Crystal, System, Theory, Product-state bond length of the newly formed Ge–C bond [Å], Product-state bond length of the newly formed H–C bond [Å]
otherwise H-covered 4H-SiC(000-1), "reaction GeH4(g) → GeH3* + H* (dissociative adsorption) at two neighbouring top atoms (bare C and bare C), 0.98 nm² cell", r2SCAN+rVV10, 1.96, 1.10